Simulation summary

Crystal & Space group & System & Theory & Remark & Result \\
\hline
V3Al2C & P4132 & B substituting for C, 25% B & vdW-DF & - & density of states N(E) averaged over approximately E$_F$ ± 0.4 eV 0.536 states/eV per atom \\
NiPt$_2$Ti$_2$ZrGe$_3$ & Cm, no. 8 & - & TPSSh & - & theoretical band-gap energy 1.0 eV \\
Cd4SSe2Te & I-42m & - & HISS & - & CBM effective mass 0.13 m_0 \\
(110)-oriented Cs$_2$SeCl$_6$ surface & Fm-3m, no. 225 & 10.9 Å thin film & r²SCAN & - & surface energy 0.1 J/m² \\
In$_2$Sc$_3$LuF$_{14}$ & Imm2, no. 44 & - & GGA-PBEsol & - & enthalpy of formation -3.5 eV/atom \\
VNbS$_4$ & C2/m, no. 12 & - & HSE06+D3(BJ) & doubtful & theoretical band-gap energy 0.4 eV \\
CoPt2Ni & I4/mmm & - & PET-OMat-S (machine-learned potential) & - & Hill shear modulus 93.91 GPa; Young's modulus E in the Hill approximation 241.7 GPa; stiffness matrix element C11 283.6 GPa; stiffness matrix element C12 155.5 GPa; stiffness matrix element C13 142.7 GPa; stiffness matrix element C33 257.6 GPa \\
CoAg3Ti3Al & C222 & - & GGA-PBEsol & - & density of states N(E) averaged over approximately E$_F$ ± 0.4 eV 1.011 states/eV per atom; DOS spin polarization near E$_F$ 5.76 %; maximum local spin moment 0.658 μB; mixing enthalpy with respect to C222 CoAg$_3$Al$_4$ and C222 CoAg$_3$Ti$_4$ -29.25 meV atom⁻¹ \\
Sn2Te3 & Pnma & sheet, 1 layer & r²SCAN+rVV10 & - & ionization energy 5.2 eV \\
(10-10)-oriented Co$_2$CdF$_6$ surface & P-31m, no. 162 & 4.5 Å thin film & LDA+U & - & maximum local spin moment 2.727 μB \\
TlPtAsO6 & P312 & (11-20) surface, 10.2 Å film & HSE12s & - & electron affinity χ 6.4 eV \\
Ni$_6$PdPt$_2$ & P4$_2$/mnm, no. 136 & - & optPBE-vdW & doubtful: it includes the strain energy of another functional's geometry & enthalpy of formation 0.0 eV/atom \\
AlInZnO$_4$ & Cmcm, no. 63 & Vac$_{\mathrm{O}}$[0] center (next to 1 Al, 1 In and 1 Zn), periodic cell with 28 atoms & r²SCAN & - & average displacement of first-nearest-neighbor atoms away from the defect site -0.143 angstrom; largest displacement of a host atom 0.250 angstrom \\
Co$_{12}$Zr$_2$Si$_7$ & P-6, no. 174 & In$_{\mathrm{Si}}$ center (site 1 of 3), substitution level 1/14 & GGA-PBEsol & - & net μ$_{spin}$ per cell 0.905 μB; maximum local spin moment 0.069 μB \\
Sr2PbO4-type SnCd$_2$O$_4$ & - & Si$_{\mathrm{O}}$ center (5-fold site), substitution level 1/16 & GGA-PBEsol & doubtful & net μ$_{spin}$ per cell 0.499 μB; maximum local spin moment 0.123 μB \\
Nb5Cu & P2/m & - & r²SCAN & - & density of states N(E) averaged over approximately E$_F$ ± 0.4 eV 0.988 states/eV per atom; Hill shear modulus 48.28 GPa; Young's modulus E in the Hill approximation 132.5 GPa; ν$_H$ 0.373; longitudinal sound velocity v$_l$ (polycrystalline) 5.261 km s⁻¹; polycrystalline transverse sound velocity 2.371 km s⁻¹ \\
NbHf$_4$TiC$_6$ & P3m1, no. 156 & - & r²SCAN-L & - & density of states N(E) averaged over approximately E$_F$ ± 0.4 eV 0.199 states/eV per atom \\
Hf3Rh3Ni2B & P-62m & neutral Rh-on-Hf antisite, 27-atom cell, from the pure elements & BEEF-vdW & doubtful: it includes the strain energy of another functional's geometry & E$_f$ 1.2 eV \\
Hf$_3$SiN & - & (110)-oriented film, thickness ≈ 10 Å, indices referred to the ordered cell & vdW-DF2 & - & vacuum work function 4.1 eV \\
W4SSe6Te & P3m1 & I substituting for Te, 1 in 4 & r²SCAN+D3(BJ) & - & unit cell dimension a 3.306 angstrom; length of lattice vector c 26.26 angstrom; ⟨d⟩ from the doped site to its 3 NNs 2.761 angstrom; per-atom volume change ΔV/V$_0$ -0.269 % \\
delta-Ni$_2$Al$_3$ & - & Sn$_{\mathrm{Al}}$ center (11-fold site), substitution level 1/18 & MS-PBEl & - & density of states N(E) averaged over approximately E$_F$ ± 0.4 eV 0.268 states/eV per atom \\
Nb$_5$Ba$_2$O$_9$ & P4/mmm, no. 123 & In$_{\mathrm{Nb}}$ center (5-fold site), substitution level 1/10 & HSE & - & ΔE$_{sub}$ 3.2 eV \\
AlCrTi$_4$C$_2$ & P-6m2, no. 187 & Mg$_{\mathrm{Ti}}$ center (site 1 of 2), 25% Mg-doped & GGA-PBEsol & - & density of states N(E) averaged over approximately E$_F$ ± 0.4 eV 0.587 states/eV per atom; DOS spin polarization near E$_F$ -0.61 %; net μ$_{spin}$ per cell 2.174 μB; maximum local spin moment 2.366 μB \\
Pt$_3$NiTi$_4$Ge$_4$ & P-43m, no. 215 & - & GGA-PBEsol & - & bulk modulus B 165 GPa \\